Q: What does r2SCAN give for Li$_3$Zr$_4$Ni$_4$In$_3$Sn in R3m, no. 160 (temperature: 300)?
A: The c-axis κ$_{lat}$ at 300 K from first-principles Boltzmann transport (r²SCAN) is 7.60 W m-1 K-1.

Q: What does HSEsol give for ordered Cd$_{0.5}$Zn$_{0.5}$P$_2$ in C222$_1$, no. 20?
A: The calculated smallest direct gap is 0.51 eV, the calculated electronic band gap E$_g$ with SOC included is 0.22 eV, the crystallographic density D$_x$ is 4.55 g/cm3 and the E$_{hull}$ (compound itself excluded from the hull) is 166 meV/atom.

Q: What does r2SCAN give for NaLiBeF$_4$ (010) in Pnma, no. 62?
A: The ionisation energy is 7.06 eV.

Q: What does HSE06, on the structure from r2SCAN give for SrHf(BO$_3$)$_2$ in R-3, no. 148?
A: The ion-clamped dielectric constant from the HSE06 hybrid functional is 3.01.